Calculated properties

At the DFT-r2SCAN level, Ni7AlSn2As2 (space group I4/mmm) shows a Drude plasma frequency of 4.17 eV, a Fermi velocity vF (rms) of 5.05 ×10⁵ m/s, a figure of merit ρ0λ of 15.8 ×10⁻¹⁶ Ω m², a lowest plasma frequency ωp of 2.79 eV, a highest plasma frequency ωp in any direction of 4.71 eV and a ρλ product along the best axis of 12.6 ×10⁻¹⁶ Ω m². At the DFT-r2SCAN level, FeSi3 (space group P21/m) shows a Drude plasma frequency of 1.60 eV, a Fermi velocity vF (rms) of 3.25 ×10⁵ m/s, a figure of merit ρ0λ of 67.7 ×10⁻¹⁶ Ω m², a lowest plasma frequency ωp of 1.05 eV, a highest plasma frequency ωp in any direction of 2.15 eV and a ρλ product along the best axis of 40.6 ×10⁻¹⁶ Ω m². According to DFT-r2SCAN, V6SnP (space group Pm-3) has a Drude plasma frequency of 3.14 eV, a Fermi velocity vF (rms) of 2.54 ×10⁵ m/s and a figure of merit ρ0λ of 14.8 ×10⁻¹⁶ Ω m². At the DFT-r2SCAN level, Sc2MgCo2 (space group Immm) shows a Drude plasma frequency of 2.28 eV, a Fermi velocity vF (rms) of 2.73 ×10⁵ m/s, a figure of merit ρ0λ of 28.6 ×10⁻¹⁶ Ω m², a lowest plasma frequency ωp of 1.84 eV, a highest plasma frequency ωp in any direction of 2.58 eV and a ρλ product along the best axis of 24.1 ×10⁻¹⁶ Ω m². At the DFT-r2SCAN level, MnFe2CoP2 (space group Pmc21) shows a Drude plasma frequency of 1.54 eV, a Fermi velocity vF (rms) of 2.48 ×10⁵ m/s, a figure of merit ρ0λ of 56.7 ×10⁻¹⁶ Ω m², a lowest plasma frequency ωp of 1.39 eV, a highest plasma frequency ωp in any direction of 1.73 eV and a ρλ product along the best axis of 43.9 ×10⁻¹⁶ Ω m². At the DFT-r2SCAN level, Hf2TiNi4Ge4 (space group Immm) shows a Drude plasma frequency of 1.95 eV, a Fermi velocity vF (rms) of 2.62 ×10⁵ m/s, a figure of merit ρ0λ of 43.3 ×10⁻¹⁶ Ω m², a lowest plasma frequency ωp of 1.32 eV, a highest plasma frequency ωp in any direction of 2.33 eV and a ρλ product along the best axis of 35.4 ×10⁻¹⁶ Ω m². At the DFT-r2SCAN level, Mg5Si3 (space group P4/ncc) shows a Drude plasma frequency of 3.02 eV, a Fermi velocity vF (rms) of 4.91 ×10⁵ m/s, a figure of merit ρ0λ of 29.0 ×10⁻¹⁶ Ω m², a lowest plasma frequency ωp of 2.07 eV, a highest plasma frequency ωp in any direction of 3.39 eV and a ρλ product along the best axis of 23.5 ×10⁻¹⁶ Ω m². According to r2SCAN+rVV10, Pt2Bi3Te (space group P21) has a Drude plasma frequency of 3.78 eV, a Fermi velocity vF (rms) of 5.68 ×10⁵ m/s, a figure of merit ρ0λ of 20.8 ×10⁻¹⁶ Ω m², a lowest plasma frequency ωp of 3.42 eV, a highest plasma frequency ωp in any direction of 3.96 eV and a ρλ product along the best axis of 18.3 ×10⁻¹⁶ Ω m².